Calculations on CoPd2NiGe4 (space group Pm) (at p = 12 GPa) with DFT (LDA) yield a longest distance from Co to its first shell of neighbours of 2.860 Å and a change in volume of -6.032 %.
With PBE+D3(BJ), we obtain for BiSbTe3 (space group C2/m) a lattice constant a of 15.30 Å, a lattice constant b of 4.268 Å, a lattice constant c of 9.691 Å, a density of 7.511 g/cm³, a mean distance to the nearest neighbour of 2.927 Å and a β of the conventional cell of 94.27 °.
Calculations on Cs3MgBr5 (space group I4/mcm) with DFT (r2SCAN) yield a density of 3.750 g/cm³, a mean distance to the nearest neighbour of 3.013 Å, a lattice constant a of 9.654 Å, a lattice constant c of 15.63 Å and a mean distance from the Mg site to its 4 nearest neighbours of 2.480 Å.
Experimentally, unstrained Si (phase not stated) has an electron mass of 0.19 m_e (smallest effective mass). With DFT-PBE, we obtain for open-framework Si (Si24) (space group Cmcm) (-3.6% uniaxial strain along [010], other dimensions held) an electron effective mass of 0.33 electron masses.